Calculated properties

a C dangling bond (backed by three Si) with added H near the interface of SiO2 on the polar faces of 4H-SiC, 0.9 Å into the 4H-SiC from interface 2, the C face, (000-1), of 4H-SiC against SiO2 | DFT-r2SCAN (remark: one site in one model; a lower structure may be missing; the same calculation in HSE06 missed its lab check) | dissociation energy for release of a free H atom, defect charge q = 0 in both initial and final states: 4.28 eV | H binding energy Eb (vs. free atom, positive = bound, EF at the 4H-SiC VBM): 4.28 eV | Eb vs. free H atom (EF = Ev + Eg/2 in 4H-SiC, > 0 if bound): 4.28 eV | hydrogen binding energy referenced to the isolated atom in the n-type limit (Fermi energy at the CBM of 4H-SiC, positive if favorable): 3.17 eV
V_O–H complex near the a-Al2O3/bixbyite In2O3(001) interface, 0.0 Å deep in bixbyite-phase In2O3, relative to interface 1 | DFT-r2SCAN (remark: one site in one model; not checked against measurements) | dissociation energy for release of a free H atom, defect charge q = +1 in both initial and final states: 3.57 eV | energy released on binding a free H atom with the Fermi level at the bottom of the conduction band of bixbyite In2O3: 3.11 eV
missing gallium atom with added H near the interface of amorphous Al2O3 on amorphous InGa3Zn2O8, 2.2 Å into the a-InGa3Zn2O8 from interface 1 | HISS (remark: one site in one model; the defect moves or rebonds away from this site; not checked against measurements) | dissociation energy for release of a free H atom, defect charge q = -2 in both initial and final states: 4.98 eV | dissociation energy for release of a free H atom, EF = E_CBM of a-InGa3Zn2O8: 3.23 eV
an O vacancy with added H near the interface of amorphous SiO2 on amorphous InGaZnO4, 2.2 Å into the amorphous InGaZnO4 from interface 1 | DFT-r2SCAN (remark: one site in one model; a lower structure may be missing; the passivant doesn't stay bonded at the defect; includes a wider rearrangement of the stack; its depth differs with its charge; not checked against measurements) | dissociation energy for release of a free H atom, defect charge q = +2 in both initial and final states: 2.09 eV | Eb(H) at EF = EV of a-InGaZnO4 (vs. free H atom, Eb > 0 means bound): 4.86 eV | detachment energy of hydrogen as a free atom when the Fermi level lies at midgap of amorphous InGaZnO4: 4.11 eV | dissociation energy for release of a free H atom, EF = E_CBM of a-InGaZnO4: 3.35 eV
an O dangling bond (backed by one Si) with added H near the interface of SiO2 on Si(111), 4.2 Å into the amorphous SiO2 from interface 1 | DFT-r2SCAN (remark: one site in one model; the defect moves or rebonds away from this site; a lower structure may be missing; the same calculation in HSE06 missed its lab check) | energy required to remove H as a free atom with EF at the top of the Si valence band: 2.68 eV | hydrogen binding energy referenced to the free atom for a Fermi level in the middle of the silicon band gap (positive when bound): 3.05 eV | H binding energy with respect to the isolated atom, Fermi energy at the conduction-band edge of Si (positive if binding is favourable): 3.43 eV
H-decorated O vacancy near the interface of amorphous Al2O3 on amorphous In3GaZn2O8, 6.7 Å into the a-In3GaZn2O8 from interface 2 | DFT-r2SCAN (remark: one site in one model; the defect moves or rebonds away from this site; a lower structure may be missing; the passivant doesn't stay bonded at the defect; includes a wider rearrangement of the stack; not checked against measurements) | Eb(H) at EF = EV of a-In3GaZn2O8 (vs. free H atom, Eb > 0 means bound): 3.97 eV | detachment energy of hydrogen as a free atom when the Fermi level lies at midgap of amorphous In3GaZn2O8: 3.38 eV | dissociation energy for release of a free H atom, EF = E_CBM of a-In3GaZn2O8: 2.79 eV
an In vacancy with added H near the interface of amorphous HfO2 on amorphous In3GaZn2O8, 3.2 Å into the amorphous In3GaZn2O8 from interface 1 | HISS (remark: one site in one model; not checked against measurements) | dissociation energy for release of a free H atom, defect charge q = -1 in both initial and final states: 4.03 eV | dissociation energy for release of a free H atom, defect charge q = -2 in both initial and final states: 5.37 eV | dissociation energy for release of a free H atom, EF = E_CBM of a-In3GaZn2O8: 3.89 eV
an O vacancy with added H near the interface of amorphous HfO2 on amorphous InGa3Zn2O8, 0.7 Å into the amorphous InGa3Zn2O8 from interface 2 | DFT-HSE06 (remark: one site in one model; not checked against measurements) | dissociation energy for release of a free H atom, defect charge q = +1 in both initial and final states: 3.22 eV
an As dangling bond (backed by one Al, one Ga and one In) with added H near the interface of Al2O3 on As-terminated In0.5Ga0.5As(001), 0.8 Å into the In0.5Ga0.5As from interface 2, the lower As-terminated (001) face of In0.5Ga0.5As against Al2O3 | HISS (remark: one site in one model; the defect moves or rebonds away from this site; a lower structure may be missing; not checked against measurements) | H binding energy Eb (free-atom reference, EF at the In0.5Ga0.5As VBM, positive = bound): 2.04 eV | energy gain on capture of a neutral H atom from vacuum (Fermi level at the centre of the In0.5Ga0.5As gap, positive if exothermic): 2.46 eV